DFT results

Q: What does HSE give for V6PdPtGe4 [Pm, #6]?
A: The calculated band gap is 0.00 eV.

Q: What does MS2 give for PtPdTi2 [C2/m, #12] (remark: doubtful: it includes the strain energy of another functional's geometry)?
A: The formation energy is -0.77 eV/atom.

Q: What does HSE12s give for Hf2PtSe3Te3 [Cm]?
A: The calculated band gap is 0.70 eV.

Q: What does HISS give for the (0001) surface of Pt7Pd2 [P-31m] (13.5 Å film)?
A: The work function is 6.00 eV.

Task: estimate the r²SCAN result for Fe substituting for Nb in NbSi4C5 [P3m1] (1 in 7).
Answer: lattice constant a 3.115 Å, lattice constant c 13.11 Å, mean distance from the doped site to its 4 nearest neighbours 2.014 Å and change in volume per atom -0.871 %

Q: What does PBEsol+DMFT give for VZnScO4 [Imma, #74]?
A: The largest lasting moment of a d shell in the paramagnet is 1.918 μB and the largest instantaneous moment of a d shell is 2.136 μB.

Task: estimate the HSE result for a (001)-oriented CoHf2N2 surface [I4/mmm, #139] (slab thickness = 5.8 Å).
Answer: calculated band gap 0.00 eV

Task: estimate the r²SCAN result for PbSnCs2Se6 [P1, #1].
Answer: formation energy -0.73 eV/atom

Task: estimate the r²SCAN result for a (100)-oriented NiFe3 surface [Immm, #71] (slab thickness = 8.6 Å).
Answer: work function 3.97 eV

Q: What does SCAN+rVV10 give for Bi(Sr) in AlSr2BaO4F [I4/mcm, #140] (1 out of 8)?
A: The net spin moment of the cell is 1 μB and the largest spin moment on one atom is 0.418 μB.

Q: What does GGA-PBEsol give for a (11-20)-oriented ZnHgSSe surface [R3m, #160] (slab thickness = 4.0 Å)?
A: The calculated band gap is 1.82 eV.

Task: estimate the HSE result for Cu2GeO3 [Cc].
Answer: lattice constant a 5.736 Å, lattice constant b 10.56 Å, lattice constant c 5.398 Å and β of the conventional cell 108.8 °